Calculated properties

AgInGeS4 (I-4), hole-type charge carriers / r2SCAN + SOC / Seebeck coefficient S at T = 900 K and doping concentration 1e+18 cm⁻³: 825 μV/K / Seebeck coefficient S at T = 900 K and doping concentration 1e+19 cm⁻³: 627 μV/K / Seebeck coefficient S at T = 900 K and doping concentration 1e+20 cm⁻³: 428 μV/K / Seebeck coefficient S at T = 900 K and doping concentration 1e+21 cm⁻³: 230 μV/K
SrCo3(CO3)4 (R3) / r2SCAN+U / vibrational Helmholtz free energy at 50 K: 102 meV atom⁻¹ / vibrational Helmholtz free energy at 100 K: 100 meV atom⁻¹ / vibrational Helmholtz free energy at 200 K: 92 meV atom⁻¹ / vibrational Helmholtz free energy at 298 K: 77 meV atom⁻¹ / vibrational Helmholtz free energy at 600 K: 1 meV atom⁻¹ / vibrational Helmholtz free energy at 1000 K: -149 meV atom⁻¹
MnAlGe (manganese aluminum germanide) (Pnma), evaluated at temperature T = 300 K / r²SCAN / cubic force at classical thermal amplitudes (% of harmonic): 19 / percentage contribution of four-phonon processes to the scattering of heat-carrying phonons: 6 / percent of lattice heat conduction due to interband phonon tunneling: 7
Sb2S3 (R-3m), holes / HSE06 + SOC / Seebeck coefficient S at T = 600 K and doping concentration 1e+18 cm⁻³: 633 μV/K / Seebeck coefficient S at T = 600 K and doping concentration 1e+19 cm⁻³: 441 μV/K / Seebeck coefficient S at T = 600 K and doping concentration 1e+20 cm⁻³: 264 μV/K / Seebeck coefficient S at T = 600 K and doping concentration 1e+21 cm⁻³: 117 μV/K